DFT results

Crystal; Space group; System; Functional; Specific surface energy [J m-2]
SrAg3Sb2; C2/m; (1 1 1) face; r2SCAN; 0.50
SnIrTe; P21/c; (1 0 0) face; r2SCAN; 0.78